First-principles data

[TeO(HO2)3(OH)2]⁻ in aqueous solution, octahedral, singlet, ligand bound by 3 O, protonated at O ×3; ligand, in any protonation state: peroxide by ωB97M-V/SMD//B3LYP-D4 with no outer waters -> Te–O(ligand) Wiberg bond index 0.49, Wiberg bond order between Te and the oxo ligand 0.91, WBI_min(Te–OH) 0.59, max. WBI(Te–OH) 0.61